Computed values

Ge2ZrTiO6 (Pmm2) by DFT (r2SCAN) -> conduction-band effective mass 0.44 m₀
InAlSeTe (P3m1), (0001) biaxial strain, ε = +0.8% by GLLB-SC -> conduction-band effective mass 0.16 m₀
cesium yttrium silver chloride (Cs2YAgCl6) (Fm-3m) by DFT (PBEsol) -> conduction-band effective mass 0.37 m₀
Hf3ZrS5Se3 (Pm), uniaxial strain ε = +1.5% along [100] by GLLB-SC (remark: doubtful) -> conduction-band effective mass 0.55 m₀
GaB7N8 (Imm2), at 1 gigapascals by r²SCAN+D4 -> conduction-band effective mass 0.58 m₀
ScB5N6 (Amm2) by PBE+D3(BJ) -> conduction-band effective mass 0.69 m₀
Mg4V2O9 (P-3c1) by DFT (PBE) (remark: doubtful) -> conduction-band effective mass 3.21 m₀
KLiMn3O6 (C2) by PBE+U (remark: doubtful) -> conduction-band effective mass 3.64 m₀
lithium niobium chloride (LiNbCl6) (R-3) by DFT (PBEsol) -> conduction-band effective mass 1.45 m₀
LaCuSTe (P21/c), (010) biaxial strain, ε = +0.75% by DFT (PBEsol) -> conduction-band effective mass 0.27 m₀
hafnium titanium chloride (HfTiCl8) (P2) by PBE+D3(BJ) (remark: doubtful) -> conduction-band effective mass 4.82 m₀
tin tungsten oxide (SnWO5) (Pm) by DFT (PBEsol) (remark: doubtful) -> conduction-band effective mass 0.46 m₀
WSeS (P-6m2), uniaxial strain ε = -0.75% along [11-20] by PBE+D3(BJ) (remark: doubtful) -> conduction-band effective mass 0.55 m₀
MgCd2Te3 (P3m1), +2.4% uniaxial strain along [11-20] by WC -> conduction-band effective mass 0.09 m₀
Ga3AlPAs3 (Cm), +0.8% biaxial strain in the (010) plane by DFT (r2SCAN) -> conduction-band effective mass 0.10 m₀
lanthanum titanium oxide (La2Ti2O7) (Cmc21) by DFT (r2SCAN) -> conduction-band effective mass 1.56 m₀